Simulation summary

BaSrHfZrO6 [P4/nmm] by MACE-MPA-0+D3(BJ) (machine-learned potential) (remark: doubtful: the cell and its end members may not have kept one structure) → formation energy referenced to the P4/mmm phases of BaSrHf₂O₆ and BaSrZr₂O₆ 0.508 meV per atom